Task: estimate the DFT (r2SCAN) result for YMgPtAu (F-43m).
Answer: real dielectric function ε1(633 nm) -9.4 and imaginary permittivity ε″ at 633 nm 5.1

Task: estimate the DFT (r2SCAN) result for CrPd6Ag (P4/mmm).
Answer: density of electronic states at εF 1.20 per eV per atom

Task: estimate the DFT (r2SCAN) result for intermetallic TaAgAl (P21/m).
Answer: λ at the reflectance dip 740 nm and reflectance at the dip 50 %

Task: estimate the DFT (r2SCAN) result for intermetallic TiNb6Mn2 (C2/m).
Answer: mean Bader atomic volume of titanium 11.9 Å^3, mean Bader atomic volume of niobium 17.8 Å^3 and mean Bader atomic volume of manganese 16.6 Å^3